| compound | system | functional | binding energy (positive if they attract) (S_O(0) + S_O(+2) → S_O–S_O(+2)) [eV] | binding energy (positive if they attract) (S_O(0) + S_O(0) → S_O–S_O(0)) [eV] |
|---|---|---|---|---|
| monoclinic Ga2O3 | complex formed by S on the O site and S on the O site | DFT-HSE06 | 1.08 | -0.04 |